We ran harmonic transition-state theory on rev-vdW-DF2 on the reaction SiH(CH3)3* → SiH(CH3)2* + CH3* on Ru(0001) precovered with 2.5 acac per nm² (1.59 nm² cell, acac: acetylacetonate) (remark: this method missed its lab check on clean surfaces' barriers; the saddle has no imaginary mode on a rigid slab; any barrier to entering the layer is left out; DFT didn't follow the whole path; an earlier saddle may be higher; may be too fast, as any rise to the separated fragments isn't counted) and found that its log10(s<sub>r</sub>) at 300 °C, with s<sub>r</sub> the reactive sticking coefficient without blocking by the layer is -8.5. We ran harmonic transition-state theory on rev-vdW-DF2 on the reaction Ir(CH2CHCHCH2)(Cp)* → Ir(CH2CHCHCH2)* + (Cp)* on Ir(111) precovered with 7.4 O per nm² (A = 1.61 nm²) (remark: this method missed its lab check on clean surfaces' barriers; any barrier to entering the layer is left out; DFT didn't follow the whole path; may be too fast, as any rise to the separated fragments isn't counted) and found that its log10(s<sub>r</sub>) at 300 °C, with s<sub>r</sub> the reactive sticking coefficient without blocking by the layer is -6.0. We ran harmonic transition-state theory on RPBE//rev-vdW-DF2 on (CH3)2NNH2* dissociation to CH3N(CH2)NH2* + H* on C6H6/Mo(110) with 1.7 C6H6 species/nm² (simulation cell of 1.75 nm² in the surface plane) (remark: any barrier to entering the layer is left out; may be too fast, as any rise to the separated fragments isn't counted) and found that its log10(s<sub>r</sub>) at 300 °C, with s<sub>r</sub> the reactive sticking coefficient without blocking by the layer is -9.2.